AlInSSe2 (No. 9) by DFT-r2SCAN (remark: doubtful) → hole conductivity effective mass (directional harmonic mean) 0.841 m0
BaSr2TiSn2O9 (No. 156) by DFT-r2SCAN (remark: doubtful) → hole conductivity effective mass (directional harmonic mean) 1.109 m0
Sr3CaAu2Sb2 (No. 115) by DFT (LDA) → hole conductivity effective mass (directional harmonic mean) 0.086 m0, highest zone-center phonon frequency of the computed cell 184.7 cm⁻¹, excess enthalpy over a mechanical mixture of Fm-3m Sr2AuSb and Fm-3m Ca2AuSb 10.04 meV per atom
RhScAl2S6 (No. 148) by DFT (LDA) → hole conductivity effective mass (directional harmonic mean) 1.509 m0
Cu4Zr2Se3S3 (Cm) by HISS → hole conductivity effective mass (directional harmonic mean) 0.803 m0, highest zone-center phonon frequency of the computed cell 384.7 cm⁻¹
Rb2TlKH4 (No. 65) by DFT-r2SCAN → hole conductivity effective mass (directional harmonic mean) 1.072 m0
TlNaS (P4/nmm) by rSCAN (remark: doubtful) → hole conductivity effective mass (directional harmonic mean) 1.513 m0
NaLi2AgI4 (No. 121) by optB88-vdW (remark: doubtful) → hole conductivity effective mass (directional harmonic mean) 1.060 m0
BeZnS2 (No. 31) by DFT-r2SCAN → hole conductivity effective mass (directional harmonic mean) 0.734 m0, highest zone-center phonon frequency of the computed cell 583.7 cm⁻¹
CaAg2SiS4 (No. 23) by DFT (LDA) (remark: doubtful: the gap is so narrow that the bands may be inverted) → hole conductivity effective mass (directional harmonic mean) 0.332 m0
Rb4AgH5 (No. 166) by DFT-r2SCAN → hole conductivity effective mass (directional harmonic mean) 1.210 m0
SnSb4Te7 (No. 164) by r2SCAN+rVV10 (remark: doubtful: the gap is so narrow that the bands may be inverted) → hole conductivity effective mass (directional harmonic mean) 0.069 m0
BaSrInAsO6 (F-43m) by MS-B86bl (remark: doubtful: the gap is so narrow that the bands may be inverted) → hole conductivity effective mass (directional harmonic mean) 1.127 m0
ScPdP (No. 216) by MS2 → hole conductivity effective mass (directional harmonic mean) 0.223 m0
calcium trisulfide (No. 41) by r2SCAN+D3(BJ) → hole conductivity effective mass (directional harmonic mean) 0.657 m0
Ga5PAs3Sb (No. 44) by optB86b-vdW (remark: doubtful: the gap is so narrow that the bands may be inverted) → hole conductivity effective mass (directional harmonic mean) 0.056 m0
HgGaAlSeTe3 (P1) by DFT-r2SCAN → hole conductivity effective mass (directional harmonic mean) 0.306 m0
MgGeS2 (R-3m) by DFT-r2SCAN → hole conductivity effective mass (directional harmonic mean) 0.552 m0
BaSr2PbSb2O (I4mm) by v2-sregTM → hole conductivity effective mass (directional harmonic mean) 0.278 m0
Mg2CuGaSe4 (No. 121) by HLE17 → hole conductivity effective mass (directional harmonic mean) 0.936 m0
ZnTlAlSe2STe (P1) by rVV10 → hole conductivity effective mass (directional harmonic mean) 0.247 m0
MgAl4As4Se (R3m) by DFT-PBEsol → hole conductivity effective mass (directional harmonic mean) 0.309 m0
BaSnS3 (No. 167) by DFT-r2SCAN → hole conductivity effective mass (directional harmonic mean) 0.780 m0
RbNaCdTe2 (No. 119) by DFT-PBEsol → hole conductivity effective mass (directional harmonic mean) 0.301 m0, shear modulus (VRH average) 8.41 GPa, isotropic Young's modulus in the Voigt–Reuss–Hill (VRH) scheme 21.93 GPa, C11 38.86 GPa, C12 10.11 GPa
Pb6MgSe7 (I4/mmm) by DFT-PBEsol → hole conductivity effective mass (directional harmonic mean) 0.187 m0
ordered Sr0.25Ca0.75S (No. 123) by DFT (LDA) → hole conductivity effective mass (directional harmonic mean) 0.463 m0, shear modulus (VRH average) 42.17 GPa, isotropic Young's modulus in the Voigt–Reuss–Hill (VRH) scheme 104.0 GPa, C11 117.7 GPa, C12 54.24 GPa
InGa3P2Sb2 (Amm2) by TASK → hole conductivity effective mass (directional harmonic mean) 0.131 m0
Cs2SnP2 (No. 72) by MS-PBEl → hole conductivity effective mass (directional harmonic mean) 1.271 m0
Sc2ZnO4 (R3m) by r2SCAN-L → hole conductivity effective mass (directional harmonic mean) 1.112 m0
Cd2MgSeTe2 (No. 5) by optPBE-vdW → hole conductivity effective mass (directional harmonic mean) 0.436 m0
Cd3Zn3S4Se2 (No. 156) by TASK → hole conductivity effective mass (directional harmonic mean) 0.504 m0
Ga3AlPSb3 (No. 25) by DFT-r2SCAN → hole conductivity effective mass (directional harmonic mean) 0.116 m0